Calculated properties

With WC, we obtain for the (110) surface of chalcopyrite CuBSe2 in I-42d (7.4 Å film) an ionization potential of 5.16 eV. With DFT-r2SCAN, we obtain for NbRhP in Pnma an elastic Debye temperature of 439.4 K. With DFT-r2SCAN, we obtain for the FePt₂Ni₂ (11-20) surface in R3m (slab thickness = 6.6 Å) a net magnetic moment of 1.15 μB per atom. Calculations on neutral antisite selenium on the tellurium sublattice (site 3 of 3) in WMo₃Se₅Te₃ in Pm (24-atom supercell, referenced to the pure elements) with rVV10 yield a formation energy of -0.67 eV.